* hexagonal La2O3, Cr_La: DFT (r2SCAN) Cr local moment for q = -3 (PAW sphere) 3.41 μ_B
* CuAu-I Ga0.5Al0.5As, Cr_Al, alloy with an ordered atomic arrangement: DFT (r2SCAN) Cr local moment for q = -1 (PAW sphere) 3.27 μ_B, Cr local moment for q = -2 (PAW sphere) 3.51 μ_B